Computed values

1. SrHgPBr in Pmm2, -1% uniaxial strain along [010]: MACE-MPA-0+D3(BJ) (machine-learned potential) ΔE vs. the undeformed cell 0.794 meV/atom, σ_uniaxial (tensile > 0) -0.833 GPa
2. Pb3ZrO5 in I4/mcm, on the lattice of Pb3TiO5: PBEsol average distance from each atom to its closest neighbor 2.179 Å, average nearest-neighbor distance at the 4-coordinate Zr site 1.945 Å